Calculated properties

Task: estimate the r2SCAN+rVV10 with HSE06 band edges result for fluorite-type radium fluoride (110) covered by tetragonal magnesium fluoride (100).
Answer: VBO (MgF2 − RaF2) -2.49 eV and CBO (MgF2 − RaF2) -0.66 eV

Q: What does r2SCAN+rVV10 with HSE06 band edges give for cubic sodium bromide (110) covered by trigonal lanthanum oxide (0001)?
A: The VBO (La2O3 − NaBr) is 0.81 eV and the CBO (La2O3 − NaBr) is 0.75 eV.

Task: estimate the r2SCAN with HSE06 band edges result for a La5Si3/silicon(111) Schottky junction, with interfacial Li (remark: this method failed its lab check).
Answer: electron injection barrier 0.39 eV and hole injection barrier 0.73 eV

Task: estimate the r²SCAN result for a zirconium digermanide/β-Ga2O3(001) Schottky junction.
Answer: interfacial energy 0.85 J/m^2

Task: estimate the r2SCAN with HSE06 band edges result for a Pd2B/gallium nitride (0001) Schottky junction (remark: this method failed its lab check).
Answer: electron injection barrier 1.24 eV and hole injection barrier 1.91 eV

Task: estimate the r²SCAN result for a NbNi3/3C-SiC(110) Schottky junction.
Answer: interfacial energy 1.67 J/m^2

Task: estimate the r²SCAN result for a film of crystalline W3Al on amorphous zirconia, with 4.5 interfacial O atoms per nm² (remark: a learned potential made the glass; this method failed its lab check).
Answer: effective work function 3.985 eV

Q: What does r2SCAN+rVV10 give for t-ZrO2(001) with a MAX-phase V2GaC(0001) overlayer?
A: The shortest distance across the interface is 2.01 angstrom and the potential step due to the interface dipole is 0.68 eV.

Task: estimate the r2SCAN+rVV10 result for Pm-3m ZrIr3(100) on Cm InGa3N4(010) [wurtzite (11-20)].
Answer: shortest distance across the interface 2.06 angstrom and potential step due to the interface dipole -0.16 eV

Task: estimate the HSE result for cubic gallium arsenide (100) covered by cubic indium phosphide (100), lattice match 2 (remark: this method missed its lab check).
Answer: CBO (InP − GaAs) -0.35 eV
Measurements on the interface of InP with GaAs find a conduction band offset of 0.43 eV (in size).

Q: What does a dielectric-dependent hybrid with spin–orbit coupling give for the junction between lanthanum scandate and Pb0.5Ca0.5TiO3 grown on SrSn0.25Ti0.75O3(001) (remark: this method failed a lab check: barrier for electrons)?
A: The CBO (Pb0.5Ca0.5TiO3 − LaScO3) is -2.570 eV.

Task: estimate the r2SCAN+rVV10 with HSE06 band edges result for rhombohedral KSmS2(10-14) covered by orthorhombic nickel monosilicide (111) (remark: this method failed a lab check: a barrier's change between two metals on one substrate; 4f levels left out).
Answer: electron injection barrier 1.24 eV and hole injection barrier 1.85 eV

Q: What does r2SCAN+rVV10 give for stannite-type Cu2CdGeTe4(001) with a rock-salt niobium nitride (100) overlayer?
A: The shortest distance across the interface is 1.98 angstrom and the potential step due to the interface dipole is -1.15 eV.

Task: estimate the r2SCAN with HSE06 band edges result for Cu2Sb on O-terminated diamond(110) (remark: this method failed its lab check).
Answer: electron injection barrier 4.06 eV and hole injection barrier 1.24 eV

Task: estimate the HSE06 with spin–orbit coupling result for the junction between InP0.375As0.625 and In0.25Al0.75As0.625P0.375 grown on InP(001).
Answer: CBO (In0.25Al0.75As0.625P0.375 − InP0.375As0.625) 0.639 eV, VBO (InP0.375As0.625 − In0.25Al0.75As0.625P0.375) 0.310 eV, calculated band gap of InP0.375As0.625 0.697 eV and calculated band gap of In0.25Al0.75As0.625P0.375 1.646 eV

Task: estimate the r2SCAN+rVV10 result for orthorhombic perovskite yttrium scandate (001) with a tetragonal AlGaAs2(100) [zincblende (110)] overlayer.
Answer: work per unit area to separate the interface into two free surfaces 2.04 J/m^2, shortest distance across the interface 1.83 angstrom and potential step due to the interface dipole 1.54 eV